DFT results

Within DFT (LDA), the (10-10) surface of trigonal HfNb2C3 (hafnium niobium carbide) (P-3m1) (8.3 Å thin film) (remark: doubtful: it includes the strain energy of another functional's geometry) is found to have an E_surf of 4.1 J m⁻².

Within PBEsol+D3(BJ), the (110) surface of CsBeCl3 (C2/m) (20.9 Å film) (remark: doubtful: it includes the strain energy of another functional's geometry) is found to have an E_surf of 0.2 J m⁻².

The (001) surface of tetragonal intermetallic Sc8Ta (I4/mmm) (4.5 Å thin film) was studied in r2SCAN+SOC, where its E_surf equals 1.2 J m⁻².

The (110) surface of tetragonal intermetallic Ti3NbRu4 (P4/mmm) (4.3 Å thin film) was studied in DFT (PBEsol), where its E_surf equals 2.5 J m⁻².

The (100) surface of tetragonal intermetallic MgLaPd2Zn (I-4m2) (8.0 Å thin film) was studied in DFT (r2SCAN), where its E_surf equals 1.1 J m⁻².

Within GAM, the (010) surface of orthorhombic intermetallic SrRh2Ga2 (Fddd) (10.5 Å thin film) is found to have an E_surf of 1.1 J m⁻².

The (100) surface of orthorhombic In2GaAs3 (indium gallium arsenide) (Cmc21) (12.3 Å thin film) was studied in DFT (r2SCAN), where its E_surf equals 0.5 J m⁻².

Within MACE-MPA-0 (machine-learned potential), the (001) surface of Hf2Ir (I4/mmm) (5.2 Å film) is found to have an E_surf of 1.8 J m⁻².

Within PET-OMAD-S (machine-learned potential), the (001) surface of monoclinic Ag2SO3 (silver sulfite) (P21/c) (4.7 Å thin film) is found to have an E_surf of 0.3 J m⁻².

The (11-20) surface of hexagonal close-packed tin (11.8 Å thin film) was studied in PET-MAD-S 1.6 (machine-learned potential) (remark: doubtful), where its E_surf equals 0.2 J m⁻². Experiment gives Sn (I41/amd) a mean surface energy of 0.685 J/m² (at the melting point).

The (001) surface of tetragonal intermetallic IrNi2 (I4/mmm) (10.3 Å thin film) was studied in DFT (r2SCAN), where its E_surf equals 2.4 J m⁻².

The (110) surface of orthorhombic VSnS4 (vanadium tin sulfide) (Imma) (4.9 Å thin film) was studied in r2SCAN+rVV10 (remark: doubtful: it includes the strain energy of another functional's geometry), where its E_surf equals 0.4 J m⁻².

Within HSEsol, the (010) surface of V5Ir (Cmmm) (12.5 Å film) (remark: doubtful: it includes the strain energy of another functional's geometry) is found to have an E_surf of 3.6 J m⁻².

Within HSEsol, the (110) surface of monoclinic intermetallic TiPt2CuAl2 (P2/m) (11.3 Å thin film) (remark: doubtful: it includes the strain energy of another functional's geometry) is found to have an E_surf of 0.9 J m⁻².

The (001) surface of tetragonal intermetallic CoPt2 (I41/amd) (17.2 Å thin film) was studied in r2SCAN+rVV10 (remark: doubtful: it includes the strain energy of another functional's geometry), where its E_surf equals 2.7 J m⁻².

The (110) surface of tetragonal intermetallic Sc3RuPt2 (P4/mmm) (9.3 Å thin film) was studied in hybrid DFT (HSE06) (remark: doubtful: it includes the strain energy of another functional's geometry), where its E_surf equals 1.7 J m⁻².

The (100) surface of tetragonal intermetallic TiRhPtZn (I-4m2) (10.0 Å thin film) was studied in DFT (PBEsol), where its E_surf equals 2.5 J m⁻².

The (11-20) surface of hexagonal RuB (ruthenium monoboride) (P-6m2) (8.5 Å thin film) was studied in hybrid DFT (HSE06) (remark: doubtful: it includes the strain energy of another functional's geometry), where its E_surf equals 3.1 J m⁻².

The (010) surface of orthorhombic V3C (vanadium carbide) (Pnma) (13.1 Å thin film) was studied in SevenNet-l3i5 (machine-learned potential), where its E_surf equals 3.1 J m⁻².

Within TM, the (100) surface of Al2S3 (C2/m) (7.4 Å film) (remark: doubtful: it includes the strain energy of another functional's geometry) is found to have an E_surf of 0.3 J m⁻².

The (001) surface of monoclinic Ta2Mo2C3 (tantalum molybdenum carbide) (C2/m) (10.4 Å thin film) was studied in DFT (r2SCAN), where its E_surf equals 2.3 J m⁻².

The (110) surface of orthorhombic TiNbSi4 (titanium niobium silicide) (F222) (8.3 Å thin film) was studied in DFT (r2SCAN) (remark: doubtful: it includes the strain energy of another functional's geometry), where its E_surf equals 2.5 J m⁻².

Within PET-OMat-S (machine-learned potential), the (100) surface of HfWO4 (I41md) (10.2 Å film) is found to have an E_surf of 1.1 J m⁻².

Within DFT (PBEsol), the (110) surface of tetragonal intermetallic Mg2NiAg (P4/mmm) (10.8 Å thin film) is found to have an E_surf of 1.2 J m⁻².